{"compound": "tetragonal Ba2PtGa7", "space_group": "P-4m2, tetragonal", "method": "r2SCAN", "principal component of the electric field gradient at the platinum site [×10²¹ V/m²]": 4.26, "asymmetry parameter of the electric field gradient at Pt": 0.00}
{"compound": "orthorhombic SrCaSn", "space_group": "Pnma, orthorhombic", "system": "Ca vacancy", "method": "HSE06", "remark": "further charges may be stable", "E(3+/1−) - E_VBM [eV]": 0.03, "E_CBM - E(3+/1−) [eV]": 0.64, "E(1−/2−) - E_VBM [eV]": 0.05, "E_CBM - E(1−/2−) [eV]": 0.62}
{"compound": "monoclinic BaMg3Sn2", "space_group": "C2/m, monoclinic", "method": "HSE06 + spin-orbit coupling", "300 K undoped thermopower along the axis of third-highest σ [μV/K]": 8, "600 K undoped thermopower along the axis of third-highest σ [μV/K]": 3}
{"compound": "2H-molybdenum(IV) sulfide", "space_group": "P63/mmc, hexagonal", "system": "substitutional Ti on the Mo site, growth conditions most conducive to defect formation", "method": "r2SCAN+rVV10 with HSE06 band edges", "formation energy ΔEf with the Fermi level at the center of the bandgap [eV]": 0.66}
{"compound": "monoclinic Cs3BiF7", "space_group": "Cm, monoclinic", "method": "r2SCAN shifted to the HSE06 gap", "refractive index at 589 nm for light polarized nearly perpendicular to the ab plane": 1.55, "RI at 589 nm (vibration direction 6° from a)": 1.58}
{"compound": "trigonal BiZrIrO6", "space_group": "P-31c, trigonal", "method": "r2SCAN", "TC [K]": 204, "quadratic spin-wave dispersion coefficient [meV Å²]": 296, "Aex [pJ/m]": 1.9}
{"compound": "monoclinic Cu3Au2Ga2", "space_group": "C2/m, monoclinic", "system": "Mössbauer signal from 197Au nuclei", "method": "r2SCAN", "gold quadrupole splitting Δ [mm/s]": 1.15, "principal component of the electric field gradient at the gold site [×10²¹ V/m²]": 10.0, "asymmetry parameter of the electric field gradient at Au": 0.69}
{"compound": "titanite-type CaAlSiO4F", "system": "substitutional Ti on the Al site, growth conditions most conducive to defect formation", "method": "r2SCAN with HSE06 band edges", "formation energy ΔEf with the Fermi level at the center of the bandgap [eV]": 0.51}
{"compound": "tetragonal Hf5VFe4", "space_group": "P4/mmm, tetragonal", "method": "r2SCAN + spin-orbit coupling", "magneto-crystalline anisotropy energy density K_MCA [MJ/m³]": -0.060, "E_MAE [meV per magnetic atom]": -0.012}
{"compound": "orthorhombic Ni2IrSe4", "space_group": "Imma, orthorhombic", "method": "r2SCAN", "TC [K]": 161, "TMF [K]": 244, "Curie-Weiss temperature θCW [K]": -276}
{"compound": "Na2UPuN4", "space_group": "P2/m", "method": "r2SCAN", "ΔEf with SOC [eV per atom]": -1.218}
{"compound": "monoclinic CuNb3O8", "space_group": "P21/c, monoclinic", "system": "Nb-on-Cu antisite defect, growth conditions most conducive to defect formation", "method": "r2SCAN with HSE06 band edges", "E_form at the VBM (q = +4) [eV]": -0.41, "E_form at the VBM (q = +3) [eV]": 0.66, "E_form at the VBM (q = +2) [eV]": 1.82, "E_form at the VBM (q = 0) [eV]": 4.50}
{"compound": "monoclinic K5UO6", "space_group": "C2/m, monoclinic", "method": "r2SCAN shifted to the HSE06 gap", "optical anisotropy Δn in the long-wavelength limit": 0.022, "photon energy hν at the 1 per micron onset of direct absorption [eV]": 1.27}
{"compound": "tetragonal BaMgIrAl2", "space_group": "P4/mmm, tetragonal", "system": "Mössbauer signal from 193Ir nuclei", "method": "r2SCAN", "iridium quadrupole splitting Δ [mm/s]": 0.68, "principal component of the electric field gradient at the iridium site [×10²¹ V/m²]": 4.42, "asymmetry parameter of the electric field gradient at Ir": 0.00}
{"compound": "triclinic BaLa3Ti4O12", "space_group": "P1, triclinic", "method": "r2SCAN+U", "effective mass of electrons at an angle of 3° to [1−10] [m_e]": 1.2, "effective mass of electrons at an angle of 4° to [110] [m_e]": 1.6, "electron m* at 2° relative to the c axis [m_e]": 14}
{"compound": "orthorhombic HfFeP", "space_group": "Pnma, orthorhombic", "method": "r2SCAN + spin-orbit coupling", "magneto-crystalline anisotropy energy density K_MCA [MJ/m³]": 0.80, "E_MAE [meV per magnetic atom]": 0.21}
{"compound": "BaZnIrO5", "space_group": "C2/c", "system": "193Ir Mössbauer spectrum", "method": "r2SCAN", "iridium quadrupole splitting Δ [mm/s]": 2.06, "principal component of the electric field gradient at the iridium site [×10²¹ V/m²]": 11.9, "asymmetry parameter of the electric field gradient at Ir": 0.90}
{"compound": "tetragonal Co2GaAl", "space_group": "P4/mmm, tetragonal", "method": "r2SCAN + spin-orbit coupling", "magneto-crystalline anisotropy energy density K_MCA [MJ/m³]": 0.15, "E_MAE [meV per magnetic atom]": 0.022}
{"compound": "BiCuOSe", "space_group": "P4/nmm", "system": "on the r2SCAN structure", "method": "G₀W₀@r2SCAN, plus r2SCAN's shift by spin-orbit coupling", "calculated bandgap [eV]": 0.70, "lab value": "band gap = 0.8 eV (ZrSiCuAs type, approximate)"}
{"compound": "tetragonal Pd(BF4)F", "space_group": "P4/n, tetragonal", "system": "at T = 300 K", "method": "r2SCAN", "lattice thermal conductivity κL [W m-1 K-1]": 3.2, "isotopically pure κph [W m-1 K-1]": 3.2, "phonon thermal conductivity κph in grains of size 100 nm [W m-1 K-1]": 2.8, "lattice thermal diffusivity αL [mm²/s]": 1.3, "heat-capacity-weighted anharmonic phonon linewidth as a percentage of frequency": 3.2}
{"compound": "triclinic tin(II) sulfate", "space_group": "P-1, triclinic", "method": "r2SCAN+rVV10", "per-axis rms displacement of Sn atoms from equilibrium at 0 K [Å]": 0.044, "per-axis rms displacement of S atoms from equilibrium at 0 K [Å]": 0.045, "per-axis rms displacement of O atoms from equilibrium at 0 K [Å]": 0.068}
{"compound": "CuInSe2", "space_group": "P3m1", "method": "r2SCAN+rVV10", "per-axis rms displacement of Cu atoms from equilibrium at 0 K [Å]": 0.056, "per-axis rms displacement of In atoms from equilibrium at 0 K [Å]": 0.043, "per-axis rms displacement of Se atoms from equilibrium at 0 K [Å]": 0.045}
{"compound": "monoclinic NiPt2", "space_group": "P21/c, monoclinic", "method": "r2SCAN + spin-orbit coupling", "nickel orbital moment m_orb for the [1 0 0.58] spin direction [μB]": 0.020, "m_orb(Ni) for M ∥ b [μB]": 0.014}
{"compound": "orthorhombic Mn2Ni5Ge", "space_group": "Pbam, orthorhombic", "method": "r2SCAN + spin-orbit coupling", "magneto-crystalline anisotropy energy density K_MCA [MJ/m³]": 0.21, "E_MAE [meV per magnetic atom]": 0.017, "anisotropy field Ba [T]": 0.41, "magnetic hardness parameter κ": 0.40, "upper limit of the energy product [kJ/m³]": 287}
{"compound": "half-Heusler TiPtGe", "system": "mobile electrons", "method": "HSE06 + spin-orbit coupling", "maximum S²σ/τ at room temperature [×10¹⁰ W/(m K² s)]": 27, "maximum S²σ/τ at 600 K [×10¹⁰ W/(m K² s)]": 66, "maximum S²σ/τ at 900 K [×10¹⁰ W/(m K² s)]": 90}
{"compound": "Ba6Sn2N", "space_group": "P21/c", "method": "r2SCAN", "minimum barium–nitrogen bond distance d_min [Å]": 2.71, "minimum barium–tin bond distance d_min [Å]": 3.54}
{"compound": "Pd8AuTe2", "space_group": "C2/m", "system": "197Au Mössbauer spectrum", "method": "r2SCAN", "gold quadrupole splitting Δ [mm/s]": -0.44, "principal component of the electric field gradient at the gold site [×10²¹ V/m²]": -4.11, "asymmetry parameter of the electric field gradient at Au": 0.35}
{"compound": "trigonal BaMnIrO6", "space_group": "P312, trigonal", "method": "r2SCAN + spin-orbit coupling", "local orbital moment on Mn for spin quantisation along the c axis [μB]": -0.021, "local orbital moment on Ir for spin quantisation along the c axis [μB]": -0.040, "local orbital moment on O for spin quantisation along the c axis [μB]": 0.016, "orbital moment μL of Ir with magnetisation parallel to [1 −1 0] [μB]": -0.010, "orbital moment μL of O with magnetisation parallel to [1 −1 0] [μB]": 0.010}
{"compound": "rhombohedral MgCr4O8", "space_group": "R-3m, rhombohedral", "method": "HSE06", "calculated bandgap [eV]": 0.51}
{"compound": "orthorhombic TlHgCl3", "space_group": "Pnma, orthorhombic", "system": "mobile electrons", "method": "HSE06 + spin-orbit coupling", "thermopower at room temperature for a doping level of 1e+21 cm⁻³ [μV/K]": -27}
{"compound": "CoNiPd6", "space_group": "P4/mmm", "method": "r2SCAN + spin-orbit coupling", "magneto-crystalline anisotropy energy density K_MCA [MJ/m³]": 0.44, "E_MAE [meV per magnetic atom]": 0.16, "anisotropy field Ba [T]": 2.1, "magnetic hardness parameter κ": 1.40, "upper limit of the energy product [kJ/m³]": 56}
{"compound": "Hg2NbCl5", "space_group": "I4mm", "method": "r2SCAN+rVV10", "principal component of the electric field gradient at the mercury site [×10²¹ V/m²]": -31.5, "asymmetry parameter of the electric field gradient at Hg": 0.31, "Hg NQCC (absolute value) [MHz]": 295, "highest pure quadrupole resonance frequency of mercury [MHz]": 150}